Calculated properties

When a C atom (bonded to 3 H and N; one of 2 alike) of intact adsorbed SiMe3(NMe2) on surface-hydroxylated m-ZrO2(-111) (4.5 OH_br/nm²) (θ = 0.75 nm⁻²) is calculated with HSE06 ΔSCF on r2SCAN+rVV10 geometries (remark: not checked against measurements; a bond of the surface opens), the C 1s CLS (reference: C bonded to 3 H and 1 N in gaseous TMSDMA) is -1.09 eV.
When C on Si's site next to a vacancy of Si in β-Si3N4 (P63/m) (charge 0, spin 1, about C1 symmetry, nucleus: N with 2 Si at 1.70 to 1.72 Å, with the most spin) is calculated with r2SCAN on HSE06 geometries (remark: the ground state is unsure; in a test radical the isotropic part was over 25% off the all-electron value), the ¹⁴N Fermi contact hyperfine constant is 30.3 MHz and the ¹⁴N anisotropic hyperfine constant b (A∥ = a + 2b) is 16.7 MHz.
We ran RPBE//rev-vdW-DF2 on the H-transfer step from adsorbed CH2CC to the Cu(111) surface, CH2CC* → CHCC* + H* and found that its forward barrier E_a,fwd, referenced to the adsorbed reactant is 1.54 eV.
When antisite disorder in AuAl (P21/m) (long-range order parameter 0.76, where 1 is ordered and 0 random) is calculated with PBEsol (remark: the perfect host distorts too; a cell changed shape, which a film might not allow), the root-mean-square displacement of atoms from their ideal lattice positions is 0.34 Å and the largest principal strain against the perfect crystal at equal volume (in any cell, uncertain by up to 2 points) is 6.2 %.
We ran PBE0-D3(BJ)//ωB97X-D3(BJ) on non-resonant production of the fragment ion pair Al⁺ + OAc⁻ by electron impact on gaseous Al(OAc) (remark: not checked against measurements) and found that its reaction threshold energy from thermochemistry at 0 K is 8.19 eV.
When the aqueous cleavage of the Si-F bond of Si(SiH3)3-F (a cluster model of silicon after a halogen's etch) by HO2⁻ (keeping its O-O bond) (with 3 extra explicit water molecules and 1 M etchant, via an associative route other than the lowest route identified) is calculated with DLPNO-CCSD(T)/CBS//B3LYP-D4 plus ωB97M-V/SMD solvation (remark: this method missed its lab check; rough, as a constrained structure stands in for a saddle), the largest free energy barrier at 25 °C measured from the reactants or any preceding minimum is 48.0 kJ mol⁻¹.
We ran ωB97M-V/SMD//B3LYP-D4 on hydrolytic cleavage of the germanium–silicon bond of the SiGe model compound GeH(GeH3)(SiH3)-SiH3 by H2O in an aqueous medium (+3 explicit H2O, pure H2O, direct, no adduct) (remark: this method missed its lab check) and found that its electronic energy of the reactant complex relative to the isolated reactants is -23.6 kJ mol⁻¹, its electronic energy of the first transition state relative to the separated reactants (Ge-O forms and Ge-Si breaks) is 156.1 kJ/mol, its ΔE_elec(separated reactants → IM, bond cleaved, new group on the centre) is 149.1 kJ mol⁻¹, its TS2 electronic energy (2 × H transfer, vs. free reactants) is 155.7 kJ mol⁻¹ and its ΔE_el(separated reactants → product complex) is -6.4 kJ mol⁻¹.
We ran PBEsol on r2SCAN+rVV10 geometries on a free-standing (100) film of 7 cation layers cut from anatase (I41/amd) TiO2 (bare) (remark: not checked against measurements; these methods wrongly put other TiO2 phases below rutile) and found that its ΔE vs. bulk rutile (P42/mnm) is 170.7 meV per cation and its relative energy of the corresponding bulk phase (bulk rutile, P42/mnm, taken as zero) is -63.4 meV per cation.